r²SCAN gives RhNi2Al3 in P4/mmm a ρ0λ along c of 9.811 10⁻¹⁶ Ω m².
PET-OMat-S (machine-learned potential) predicts that inverse Heusler Fe2CoSi in F-43m (biaxially strained by +0.75% in the (001) plane) has a mean atomic volume of 11.1 Å³ per atom.
HSE06 gives CsKZnO2 in I4mm a calculated VBM–CBM gap of 3.28 eV.
HSE06 predicts that Fe3PtNi2 in Cmmm has a total magnetic moment per atom of 1.87 μB/atom.